{"formula": "Ba5Ni2Pb", "sg": "I4/mcm", "xc": "r2SCAN meta-GGA", "D_calc [g/cm³]": 5.60, "cohesive energy [eV/atom]": 2.97}
{"formula": "AlVO₄", "sg": "F-43m, no. 216", "xc": "DFT (PBE)", "D_calc [g/cm³]": 1.83, "decomposition energy (negative if stable) [meV per atom]": -64, "cohesive energy [eV/atom]": 6.20}
{"formula": "Gd₂Pt₁₇", "sg": "R-3m, no. 166", "xc": "DFT (PBE)", "D_calc [g/cm³]": 17.63, "decomposition energy (negative if stable) [meV per atom]": 19, "cohesive energy [eV/atom]": 5.76, "electronic density of states at the Fermi level N(E_F) [per eV per atom]": 0.78}
{"formula": "Li₃AlF₆", "sg": "R3, no. 146", "xc": "r2SCAN meta-GGA", "D_calc [g/cm³]": 2.93, "decomposition energy (negative if stable) [meV per atom]": -22, "cohesive energy [eV/atom]": 4.83}
{"formula": "PaF5", "sg": "R32", "xc": "r2SCAN meta-GGA", "D_calc [g/cm³]": 4.37, "cohesive energy [eV/atom]": 5.71, "experiment": "PaF5 (tetragonal, I-42d): density = 6.28 g/cm³"}
{"formula": "FeOF", "sg": "Ama2, no. 40", "xc": "r²SCAN+U", "D_calc [g/cm³]": 4.54, "experiment": "FeOF (rutile, P42/mnm): density = 4.53 g/cm³ (directly observed density)"}
{"formula": "Nb₃Co₃N", "sg": "Fd-3m, no. 227", "xc": "DFT (PBEsol)", "D_calc [g/cm³]": 9.06, "electronic density of states at the Fermi level N(E_F) [per eV per atom]": 1.08}
{"formula": "Hg₂TeO₃", "sg": "Pma2, no. 28", "xc": "r²SCAN+rVV10", "D_calc [g/cm³]": 8.22, "decomposition energy (negative if stable) [meV per atom]": 45, "cohesive energy [eV/atom]": 2.78, "experiment": "density = 8.12 g/cm³ (magnolite, X-ray)"}
{"formula": "NaAgF₄", "sg": "I4/mcm, no. 140", "xc": "r2SCAN meta-GGA", "D_calc [g/cm³]": 4.35, "cohesive energy [eV/atom]": 3.13, "experiment": "density = 4.23 g/cm³ (KBrF4 type, powder, X-ray density)"}
{"formula": "cubic perovskite CsCaF3", "sg": "Pm-3m", "xc": "DFT (PBE)", "D_calc [g/cm³]": 3.97, "decomposition energy (negative if stable) [meV per atom]": -22, "cohesive energy [eV/atom]": 4.68}
{"formula": "HfTaN₃", "sg": "Pnma, no. 62", "xc": "r2SCAN meta-GGA", "D_calc [g/cm³]": 11.70, "cohesive energy [eV/atom]": 7.24}
{"formula": "CeOs₃B₂", "sg": "P6/mmm, no. 191", "xc": "DFT (PBE)", "D_calc [g/cm³]": 14.92, "decomposition energy (negative if stable) [meV per atom]": 28, "cohesive energy [eV/atom]": 7.38, "electronic density of states at the Fermi level N(E_F) [per eV per atom]": 0.73}
{"formula": "CsLuCdTe₃", "sg": "Cmcm, no. 63", "xc": "r²SCAN+rVV10", "D_calc [g/cm³]": 6.16, "decomposition energy (negative if stable) [meV per atom]": -13, "cohesive energy [eV/atom]": 3.61, "experiment": "density = 6.106 g/cm³ (orthorhombic, X-ray density)"}
{"formula": "CsCuWS₄", "sg": "I-4, no. 82", "xc": "r²SCAN+rVV10", "D_calc [g/cm³]": 4.61, "decomposition energy (negative if stable) [meV per atom]": -16, "cohesive energy [eV/atom]": 4.55}
{"formula": "SmMnCoSiC", "sg": "C2/m, no. 12", "xc": "r2SCAN meta-GGA", "D_calc [g/cm³]": 7.14, "decomposition energy (negative if stable) [meV per atom]": 19, "electronic density of states at the Fermi level N(E_F) [per eV per atom]": 0.31}
{"formula": "BaLuCuS3", "sg": "Cmcm", "xc": "r2SCAN meta-GGA", "D_calc [g/cm³]": 5.83, "decomposition energy (negative if stable) [meV per atom]": -60, "cohesive energy [eV/atom]": 5.14}
{"formula": "Mn₃Ni₈BeAl₄", "sg": "P4/mmm, no. 123", "xc": "r2SCAN meta-GGA", "D_calc [g/cm³]": 6.73, "decomposition energy (negative if stable) [meV per atom]": 44, "cohesive energy [eV/atom]": 4.54, "electronic density of states at the Fermi level N(E_F) [per eV per atom]": 0.55}
{"formula": "Na₆MgS₄", "sg": "P6₃mc, no. 186", "xc": "r2SCAN meta-GGA", "D_calc [g/cm³]": 1.98, "decomposition energy (negative if stable) [meV per atom]": -1, "cohesive energy [eV/atom]": 3.17}
{"formula": "2H-CuAlO₂", "xc": "r2SCAN meta-GGA", "D_calc [g/cm³]": 5.14, "decomposition energy (negative if stable) [meV per atom]": -30, "cohesive energy [eV/atom]": 5.58, "experiment": "CuAlO2 (rhombohedral, R-3m): density = 5.104 g/cm³ (X-ray)"}
{"formula": "Ra₂LaPaO₆", "sg": "C2/m, no. 12", "xc": "r2SCAN meta-GGA", "D_calc [g/cm³]": 8.24, "decomposition energy (negative if stable) [meV per atom]": -81, "cohesive energy [eV/atom]": 6.54}
{"formula": "TlCuSe", "sg": "P4/nmm, no. 129", "xc": "r2SCAN meta-GGA", "D_calc [g/cm³]": 8.27, "decomposition energy (negative if stable) [meV per atom]": 28, "cohesive energy [eV/atom]": 3.13}
{"formula": "Ba₂Mn₃CoAs₄", "sg": "P4₂/nnm, no. 134", "xc": "r2SCAN meta-GGA", "D_calc [g/cm³]": 5.82, "cohesive energy [eV/atom]": 3.85}
{"formula": "zinc-blende ZnSe", "sg": "F-43m", "xc": "r2SCAN meta-GGA", "D_calc [g/cm³]": 5.27, "decomposition energy (negative if stable) [meV per atom]": -527, "cohesive energy [eV/atom]": 2.85, "experiment": "density = 5.27 g/cm³ (300 K), cohesive energy = 124.5 kcal/mol"}
{"formula": "Ba2PaTiO6", "sg": "Fm-3m", "xc": "r2SCAN meta-GGA", "D_calc [g/cm³]": 7.14, "decomposition energy (negative if stable) [meV per atom]": 5, "cohesive energy [eV/atom]": 6.68}
{"formula": "MnFe(BO3)(CO3)", "sg": "P2/c", "xc": "r²SCAN+U", "D_calc [g/cm³]": 3.98, "decomposition energy (negative if stable) [meV per atom]": 27}
{"formula": "Nb₃SBr₇", "sg": "P3m1, no. 156", "xc": "r²SCAN+rVV10", "D_calc [g/cm³]": 5.22, "decomposition energy (negative if stable) [meV per atom]": -56, "cohesive energy [eV/atom]": 4.27}
{"formula": "MnTcO₄", "sg": "P-1, no. 2", "xc": "r²SCAN+U", "D_calc [g/cm³]": 5.41}
{"formula": "La₂CeO₅", "sg": "C2/c, no. 15", "xc": "r2SCAN meta-GGA", "D_calc [g/cm³]": 6.21, "decomposition energy (negative if stable) [meV per atom]": 29, "cohesive energy [eV/atom]": 6.92}
{"formula": "Hf₂PTe₂", "sg": "P-3m1, no. 164", "xc": "r²SCAN+rVV10", "D_calc [g/cm³]": 8.55, "decomposition energy (negative if stable) [meV per atom]": -3, "cohesive energy [eV/atom]": 5.56, "electronic density of states at the Fermi level N(E_F) [per eV per atom]": 0.28}
{"formula": "Li₄Mn₅O₉", "sg": "C2/m, no. 12", "xc": "r²SCAN+U", "D_calc [g/cm³]": 4.47, "decomposition energy (negative if stable) [meV per atom]": 77, "electronic density of states at the Fermi level N(E_F) [per eV per atom]": 0.04}
{"formula": "LiNi₂CuB₂", "sg": "P6₂, no. 171", "xc": "r2SCAN meta-GGA", "D_calc [g/cm³]": 5.96, "decomposition energy (negative if stable) [meV per atom]": 67, "cohesive energy [eV/atom]": 4.75, "electronic density of states at the Fermi level N(E_F) [per eV per atom]": 0.28}
{"formula": "ThNI", "sg": "P4/nmm, no. 129", "xc": "optB88-vdW", "D_calc [g/cm³]": 7.81}